Computed values

α-cristobalite SiO₂(101) surface with 4.9 single silanol groups per nm², band of the antisymmetric Hf-O stretch of OH bonded to Hf (mixed with the bend of OH bonded to Hf; one mode per cell) at the reacting site before the step O-Hf(C5H5)(OH)2* + H2O → O-Hf(OH)3* + CpH (earlier: HfCp(NMe2)3 binds at O-H and loses NMe2 as HNMe2, then H2O replaces the grafted group's NMe2 with OH, releasing HNMe2 (twice)), A_cell = 1.6 nm² by rev-vdW-DF2 (remark: such values missed their lab check in r2SCAN+rVV10) => harmonic wavenumber 565 cm-1